Calculated properties

DFT-PBEsol predicts that a neutral O vacancy (next to 2 Si) in SnGeSi2O8 [P2/m] (48-atom cell, from the pure elements) has a formation enthalpy of 4.05 eV.
DFT (r2SCAN) gives Cd$_{Zn}^{0}$ in CdZn$_{2}$STe$_{2}$ [I-4m2, #119] (30-atom simulation cell, with respect to the elemental phases) a formation enthalpy of 0.05 eV.
hybrid DFT (HSE06) predicts that N$_{i}^{0}$ in intermetallic Ir$_{5}$RhAl$_{6}$ [Cmmm, #65] (36-atom simulation cell, with respect to the elemental phases) (remark: doubtful: it includes the strain energy of another functional's geometry) has a formation enthalpy of 3.73 eV.
SevenNet-0 (machine-learned potential) gives Cl$_{i}^{0}$ in YbBi$_{2}$O$_{4}$Cl [P4/mmm, #123] (32-atom simulation cell, with respect to the elemental phases) a formation enthalpy of 1.39 eV.
DFT-PBEsol gives V$_{Si}^{0}$ (site 2 of 3) in Ta$_{4}$MoSi$_{3}$C$_{8}$ [P3m1, #156] (48-atom simulation cell, with respect to the elemental phases) a formation enthalpy of 3.75 eV.
DFT (r2SCAN) predicts that V$_{Mo}^{0}$ in molybdenum ruthenium silicide MoRu$_{2}$Si [P4/mmm, #123] (32-atom simulation cell, with respect to the elemental phases) has a formation enthalpy of 2.87 eV.
DFT (r2SCAN) gives a neutral Si-on-Ge antisite (next to 2 Ge and 2 Sn) in SnGe2Si4 [Imm2] (28-atom cell, from the pure elements) a formation enthalpy of 0.09 eV.
r²SCAN+SOC predicts that Ga$_{Rh}^{0}$ in intermetallic Mg$_{2}$RhGa [P6$_{3}$/mmc, #194] (32-atom simulation cell, with respect to the elemental phases) (remark: doubtful: it includes the strain energy of another functional's geometry) has a formation enthalpy of 0.66 eV.
hybrid DFT (HSE06) gives a neutral Fe interstitial in FeAl5 [P21/m] (36-atom cell, Fe-rich) (remark: doubtful: it includes the strain energy of another functional's geometry) a formation enthalpy of 1.99 eV.
DFT (r2SCAN) predicts that a neutral Fe vacancy (next to 9 Fe and 3 Ni) in Fe2CoNi [Cm] (36-atom cell, from the pure elements) has a formation enthalpy of 1.63 eV.
DFT (r2SCAN) gives Sc$_{i}^{0}$ in scandium selenide Sc$_{3}$Se [Pnma, #62] (32-atom host supercell, Se-rich regime) a formation enthalpy of 3.81 eV.
BEEF-vdW gives V$_{P}^{0}$ (site 5 of 5) in Ga$_{8}$P$_{5}$As$_{3}$ [R3m, #160] (48-atom simulation cell, with respect to the elemental phases) (remark: doubtful: it includes the strain energy of another functional's geometry) a formation enthalpy of 3.00 eV.